one H₂ molecule on free-standing pristine monolayer 1H-MoS₂ | r2SCAN+rVV10 (remark: r2SCAN+rVV10 missed its lab check on the few such cases measured; one such state, which may not be the lowest) | energy relative to the free gas (dissociated and chemisorbed) 2.86 eV
one Ar atom on a free-standing graphene sheet bearing a Stone–Wales defect | rev-vdW-DF2 on r2SCAN+rVV10 geometries (remark: r2SCAN+rVV10 missed its lab check on the few such cases measured; bonds of the sheet break open; partly strain, at r2SCAN+rVV10's lattice constant) | energy relative to the free gas (at the transition state for passing through) 13.65 eV | barrier to pass through the sheet from its physisorption well 13.75 eV
one O2 molecule on free-standing graphene with a divacancy | r2SCAN+rVV10 (remark: r2SCAN+rVV10 missed its lab check on the few such cases measured; bonds of the sheet break open; one such state, which may not be the lowest) | energy relative to the free gas (dissociated and chemisorbed) -8.22 eV
one He atom on free-standing graphene with a four-atom hole (one C and its three neighbours) | HSE06-D3(BJ) on r2SCAN+rVV10 geometries (remark: r2SCAN+rVV10 missed its lab check on the few such cases measured; partly strain, at r2SCAN+rVV10's lattice constant) | energy relative to the free gas (at the transition state for passing through) 0.63 eV | barrier to pass through the sheet from its physisorption well 0.65 eV
single neon atom on a suspended graphene membrane with one carbon atom missing | rev-vdW-DF2 on r2SCAN+rVV10 geometries (remark: r2SCAN+rVV10 missed its lab check on the few such cases measured; a lower path may be missing; partly strain, at r2SCAN+rVV10's lattice constant) | energy relative to the free gas (at the transition state for passing through) 6.65 eV | barrier to pass through the sheet from its physisorption well 6.68 eV
one H₂ molecule on free-standing pristine monolayer 1H-WS₂ | rev-vdW-DF2 on r2SCAN+rVV10 geometries (remark: r2SCAN+rVV10 missed its lab check on the few such cases measured; the gas bonds to the opening on its way, and may stay there; the molecule splits and forms again on the way; partly strain, at r2SCAN+rVV10's lattice constant) | energy relative to the free gas (at the transition state for passing through) 5.31 eV